Computed values

formula, space group, functional, result
Al3CuNi4, No. 123, r2SCAN, Ni 3d PDOS per atom integrated over occupied states 9.0; barycentre of the filled part of the Ni 3d band referenced to the Fermi energy -2.20 eV; Cu 3d PDOS per atom integrated over occupied states 9.7; barycentre of the filled part of the Cu 3d band referenced to the Fermi energy -2.94 eV; Al 3p PDOS per atom integrated over occupied states 2.4; barycentre of the filled part of the Al 3p band referenced to the Fermi energy -4.53 eV
PdYGe, No. 44, r2SCAN, Ge 4p PDOS per atom integrated over occupied states 3.1; barycentre of the filled part of the Ge 4p band referenced to the Fermi energy -2.84 eV